Simulation summary

| formula | system | functional | remark | result |
|---|---|---|---|---|
| (001)-oriented monoclinic HfO2 on amorphous SiO2 | Hf atom (bonded to 6 O at 2.05 to 2.25 Å; 2.2 Å from the defect's centre; 4.1 Å into the monoclinic HfO2 from the interface) at an O vacancy (charge +1; spin moment 1 μB; 5.9 Å into the monoclinic HfO2 from the interface) in a stack | PBEsol ΔSCF on HSE06 geometries | atoms' shifts narrowly missed their lab check; one small model of the interface; the mean of any spin-split line; includes a move of the unpaired electrons, which photoemission may not show; the frozen core made Hf's shifts 21% too large in test molecules | ΔE_B(Hf 4f) relative to the average inside defect-free monoclinic HfO2 -0.12 eV |
| monoclinic HfO2 | Lu–vacancy defect pair (Lu_Hf–V_O), charge +1, on the O site with 3 Hf at 2.04 to 2.14 Å, atom: Hf with 6 O at 2.02 to 2.15 Å, 2.3 Å from the defect | PBEsol ΔSCF on r2SCAN geometries | such values missed their lab check, which had only other elements; the frozen core may make Hf's shifts 10 to 20% too large | Hf 4f binding energy shift with respect to the pristine bulk 0.41 eV |